DFT results

Fe11 Si6 Zr2 (R-3m, rhombohedral) by r²SCAN => formation energy -0.35 eV per atom
strontium digermanide (P4<sub>3</sub>32, cubic) by r²SCAN => calculated band gap 0.00 eV
P2 Sc3 (Pnma, orthorhombic) by r²SCAN => formation energy -1.43 eV per atom
Cr4 O5 (I-4m2, tetragonal) by r²SCAN => net magnetic moment 0.00 μB per atom
Ca1 Co1 O2 (I-42d, tetragonal) by r2SCAN+U => largest atomic moment 2.48 μB, magnetisation 0.00 T, lead of parallel spins over the best other order -7 meV per magnetic atom
ordered Rb<sub>0.5</sub>Na<sub>0.5</sub>FeO<sub>2</sub> (I-4, tetragonal) by r²SCAN => formation energy -1.73 eV per atom
Ti3MnC3N (Pm-3m) by r²SCAN => volume 9.7 Å³ per atom
β′-Ni<sub>2</sub>TiAl by r²SCAN => bulk modulus 181 GPa